Al₅GaSb₅As [No. 25]
functional: PET-MAD-S 1.6 (machine-learned potential)
mean atomic volume: 28.3 A^3/atom

MoHfO₅ [No. 31], (100) surface, 9.6 Å thick
functional: PBEsol
surface energy σ: 0.31 J/m2

Sn₃TiS₇Se [No. 8], Bi-for-Sn substitution (next to 6 S), substitution level 1/6
functional: r2SCAN
lattice parameter a: 12.55 Å
lattice constant b: 7.441 Å
cell parameter along the c axis: 7.351 Å
average distance from the dopant site to its 6 nearest neighbors: 2.719 Å
change in average atomic volume: 1.990 %

ordered GaSe₀.₈₇₅S₀.₁₂₅ [No. 8], free-standing 2D crystal, 1L nanosheet
functional: HSE06@PBE
calculated energy gap: 2.85 eV

HfZrTiSe6 [P312]
functional: vdW-DF-cx
remark: doubtful
near-Fermi-level density of states (DOS, window half-width ≈ 0.2 eV): 0.137 states/eV per atom

CdSr₂Si₂O₇ [No. 113]
functional: SevenNet-l3i5 (machine-learned potential)
mean atomic volume: 15.4 A^3/atom

Nb₂ZrTa₃N₃ [No. 8]
functional: MACE-MPA-0 (machine-learned potential)
VRH shear modulus G: 95.12 GPa
polycrystalline Young's modulus (Hill): 254.5 GPa
ω_max(Γ) of the simulation cell: 557.6 cm^-1
energy of mixing ΔE_mix (reference states: TaNbN and TaZrN, both in space group P31m): -8.675 meV atom⁻¹
Voigt-Reuss-Hill Poisson ratio ν_VRH: 0.338
longitudinal sound velocity vl (polycrystalline): 5.847 km s⁻¹

ordered Cd₀.₅Hg₀.₅Te [No. 156], Au-for-Hg substitution, substitution level 1/9
functional: r2SCAN
ΔE_sub: 0.78 eV

Rh₃LaB₂ [No. 191], neutral Rh-on-B antisite, periodic cell with 36 atoms
functional: PBE
near-Fermi-level density of states (DOS, window half-width ≈ 0.4 eV): 0.437 states/eV per atom

Sb₂STe₂ [No. 160]
functional: PBE+D3(BJ)
remark: doubtful
electron effective mass: 0.11 m0

SnPb₄S₅ [No. 71], neutral Pb-site vacancy (site 2 of 2), 30-atom cell, μi = μi(pure element)
functional: r2SCAN
defect formation enthalpy ΔHf: 1.37 eV

AlZr₂N [No. 194], (101̄0) surface, 14.0 Å thick
functional: PBEsol
near-Fermi-level density of states (DOS, window half-width ≈ 0.2 eV): 0.611 states/eV per atom